Computed values

| formula | space group | theory | remark | enthalpy of formation [eV/atom] |
|---|---|---|---|---|
| Ba2SrCdTe4 | P2/m | DFT (PBEsol) | - | -1.32 |
| Mo10Si6C | P-31m | DFT (r2SCAN) | - | -0.34 |
| COSe | R3m | RPA@r2SCAN | - | -0.37 |
| RbAgBr₃ | I4/m | DFT (PBEsol) | - | -1.03 |
| Cs₂CeI₆ | Fm3̄m | DFT (r2SCAN) | - | -1.76 |
| In₂SbSe | R3̄m | BLYP | doubtful: it includes the strain energy of another functional's geometry | -0.13 |
| CsSbH | C2/m | DFT (r2SCAN) | - | -0.34 |
| BeHgCuS₃ | Imm2 | BEEF-vdW | doubtful: it includes the strain energy of another functional's geometry | -0.37 |
| Y2C3N6 | C2/m | vdW-DF | doubtful: it includes the strain energy of another functional's geometry | -0.99 |
| ordered Mg₀.₄Zn₀.₆S₀.₄Te₀.₆ | R3m | DFT (PBEsol) | - | -0.69 |
| Ti7Ru | I4/mmm | DFT (PBEsol) | - | -0.13 |
| Sn₇Si₂C | R3m | PET-OMat-S (machine-learned potential) | - | 0.54 |
| ordered YSc₀.₅In₀.₅N₂ | Pmmm | DFT (PBEsol) | - | -1.37 |
| Al3Ga4N4P3 | Imm2 | MACE-MPA-0 (machine-learned potential) | - | -0.49 |
| CdInSbS | R3m | hybrid DFT (HSE06) | doubtful: it includes the strain energy of another functional's geometry | -0.42 |
| MgLi₂GeSe₄ | I4̄2m | DFT (LDA) | doubtful: it includes the strain energy of another functional's geometry | -0.88 |